DFT results

| crystal | symmetry | case | functional | theoretical E_g (direct) [eV] |
|---|---|---|---|---|
| NaTlTeSe4 | Cm, no. 8 | - | DFT (LDA) | 0.683 |
| Al3BN4 | P-43m, no. 215 | -0.5% equibiaxial strain in (110) | DFT (r2SCAN) | 3.937 |